## α-quartz SiO2(0001) with 9.7 geminal silanols per nm², recoil ejection of O from the surface, 12.93 eV O recoil perpendicular to and away from the surface, site 1.51 Å below the outermost atom, 2 O–Si surface bonds, cell area 1.44 nm², 0 K, one run
r2SCAN molecular dynamics results
site-projected magnetic moment of the O (atomic spheres) at 4.45 fs: 0.00 μ_B
site-projected magnetic moment of the O (atomic spheres) at 9.51 fs: 0.00 μ_B
site-projected magnetic moment of the O (atomic spheres) at 15.72 fs: 0.50 μ_B
site-projected magnetic moment of the O (atomic spheres) at 22.21 fs: 1.04 μ_B
site-projected magnetic moment of the O (atomic spheres) at 31.15 fs: 1.15 μ_B
site-projected magnetic moment of the O (atomic spheres) at 43.15 fs: 1.27 μ_B